Crystal & Case & Method & Os–Br interatomic distance [Å] \\
\hline
gaseous OsBr & name: osmium monobromide & ωB97X-D3(BJ) & 2.295 \\